First-principles data

With HSE06, we obtain for Br on F's site in α-AlF3 (R-3c) (remark: the host's gap may be too narrow) an E(+2/+1) - E$_{VBM}$ of 1.95 eV, an E$_{CBM}$ - E(+2/+1) of 8.60 eV, an E(+1/0) - E$_{VBM}$ of 3.27 eV and an E$_{CBM}$ - E(+1/0) of 7.27 eV.

Calculations on an F atom (bonded to N; one of 3 alike) of intact adsorbed NF3 on bare Co(0001) slab (coverage 1.19 per nm²) with RPBE ΔSCF on r2SCAN+rVV10 geometries (remark: not checked against measurements; at best metastable, as a reacted form is lower) yield a F 1s BE shift (after adding the work function of the surface without adsorbates, reference: F attached to N in NF$_{3}$ vapor) of -4.06 eV.

With LDA, we obtain for a bilayer of MoSSe (Se-Mo-S from the bottom) on MoSSe (S-Mo-Se from the bottom) midway between AbA BcB and AbA CaC stacking (at +2% biaxial strain, sites lettered from the bottom, anions in capitals) (remark: not checked against measurements) an energy difference ΔE with respect to the AbA BcB stacking order of 19.78 meV per unit cell and an interlayer spacing d (between the facing atomic planes) of 3.203 Å.

With r2SCAN, we obtain for an O atom (bonded to 1 Ga and 2 Zn; 3.32 Å from the defect) at an O vacancy holding two H (charge 0; as two H on metals; the missing O was bonded to 2 In and 1 Ga; nearest metals Ga at 2.0 Å, In at 2.0 Å, In at 2.2 Å, Ga at 3.2 Å and Ga at 3.4 Å) in a-In–Ga–Zn–O with cation ratio In:Ga:Zn = 3:2:1 (remark: such values missed their lab check; a learned potential made the glass) a C_Q(¹⁷O) of 5.27 MHz and an asymmetry parameter η of the electric field gradient tensor of 0.52.

Calculations on the gas-phase dissociation CrO2H(NMe2) → Cr(O)H(NMe2) + O with ωB97M-V//ωB97X-D3(BJ) (remark: not checked against measurements; unsure, as CCSD(T) disagrees; the double hybrid and the other functionals disagree) yield a BDE at 0 K of 4.83 eV.

Calculations on the reaction H2S → SH* + H* (dissociative adsorption) on bare Ge(100) with asymmetric dimers in a p(2×2) arrangement (1.28 nm² cell) with transition-state theory on RPBE//r2SCAN+rVV10 (remark: r2SCAN+rVV10 missed its lab check on barriers) yield a base-10 logarithm of the rate constant (s⁻¹) at 100 °C, with the adsorbed state as the initial state of 10.0, a base-10 logarithm of the rate constant (s⁻¹) at 200 °C, with the adsorbed state as the initial state of 10.4, a base-10 logarithm of the rate constant (s⁻¹) at 300 °C, with the adsorbed state as the initial state of 10.6 and a base-10 logarithm of the rate constant (s⁻¹) at 400 °C, with the adsorbed state as the initial state of 10.8.

With r2SCAN on HSE06 geometries, we obtain for a pair made of antisite Si on the Hf sublattice and Y on the Hf site in zircon-type HfSiO$_{4}$ (charge -2, spin 1/2, about C1 symmetry) a N↑ − N↓ summed over all Hf atoms of 0.01 electrons, a N↑ − N↓ summed over all O atoms of 0.34 electrons, a N↑ − N↓ summed over all Si atoms of 0.65 electrons and a N↑ − N↓ summed over all Y atoms of 0.00 electrons.

With HSE06, we obtain for Hg on the Al site in α-Al$_{2}$O$_{3}$ (net spin 0 μB at charge -1 and 1 μB at charge -2) (remark: such energies were too low in their lab check) an optical ionization energy (vertical) for electron detrapping from charge -2 of 2.15 eV and an E$_{em}$^vert (h⁺ capture, initial q = -2) of 5.97 eV.

With RPBE//rev-vdW-DF2, we obtain for TaCl$_{5}$* → TaCl$_{4}$* + Cl* on the Si-terminated TaSi$_{2}$(10$\bar{1}$2) surface with 3.9 N(CH$_{3}$)$_{2}$/nm² preadsorbed (1.53 nm² cell) (remark: the layer rearranges into a higher form than its reference, and a lower one may exist; the barrier may be far too high, as the top wasn't joined to the reactant; no saddle, as the path falls straight to the products) a top of the proposed energy profile, with the gas-phase reactant as the zero of energy of 3.78 eV.

Calculations on the etch step F2(g) → F (on the site's neighbour Si) + F (on the site's own Si), with the surface's Si-Si parted (the first reaction of F2 near the Si-Si dimer bond of (*Si)2(*SiH)SiH; doped with As; As in place of a subsurface Si, two bonds from the site) on H-Si(100) surface (2×1, 1 H on each dimer atom) (1.18 nm² cell) with r2SCAN+rVV10 (remark: a state is metallic, and so sensitive to the k-mesh; for very heavy doping, and the dopant's effect is uncertain by about 0.1 eV) yield an outward dipole moment of the cell with the products adsorbed, relative to the unreacted surface of -0.15 e Å.

With r2SCAN+rVV10, we obtain for the etch step (*Ge)2GeCl2 → the surface without it + GeCl2(g) (GeCl2 leaving; once the site has reacted with 1 HCl) on Si0.5Ge0.5(100)-(2×1), with one Cl on each dimer atom (at the Ge that starts bonded to Cl at 2.17, Cl at 2.18, Ge at 2.45 and Ge at 2.46 Å, whose 2.45 Å bond breaks, whose 2.46 Å bond breaks, 1.22 nm² cell) (remark: includes the strain of a crowded layer; one random arrangement of the alloy) a zero-point vibrational energy correction to the barrier of -0.06 eV and a zero-point correction to the reaction energy to the separated products of -0.07 eV.

With HSE06 ΔSCF on r2SCAN+rVV10 geometries, we obtain for a surface Hf atom (bonded to 6 O, and to O of the adsorbate; 1.6 Å below the adsorbate-free surface's top heavy atom) beside reacted H2O (split into OH (on Hf) and H (on N)) on amino-functionalized (001) facet of monoclinic-phase HfO$_{2}$, carrying 3.8 NH$_{2}$ bridges and 3.8 OH bridges per nm² (coverage 0.95 per nm²) (remark: its lab check passed, but had no case like this; the surface is metastable, as it has a lower form; its calibration, in a metal, may not carry over; other products may be lower; less sure for a transition metal in a compound) a BE(Hf 4f7/2) relative to E$_{vac}$ of the surface prior to adsorption (single-line experimental calibration) of 20.91 eV.